We ran r2SCAN on missing O atom with N added, near the boundary of amorphous SiO2 on amorphous InGaZnO4 (0.8 Å from interface 1 on the amorphous InGaZnO4 side) (remark: one site in one model; one charge is only metastable; the glass itself may hold the carrier; includes a wider rearrangement of the stack; the same calculation in HSE06 missed its lab check) and found that its +3/+2 trap level above the valence band edge of amorphous InGaZnO4 is 1.60 eV. When O vacancy near the amorphous Al2O3/amorphous InGaZnO4 interface (2.0 Å from interface 2 on the amorphous Al2O3 side) is calculated with HSE06 (remark: one site in one model; one charge is only metastable; this method missed its lab check), the +1/0 trap level above the valence band edge of amorphous InGaZnO4 is 2.88 eV.